Simulation summary

Task: estimate the AM05 result for Pb2AlNbO6 [Fm-3m] (+3.6% shear strain between [001] and [110]).
Answer: calculated Eg (direct) 2.495 eV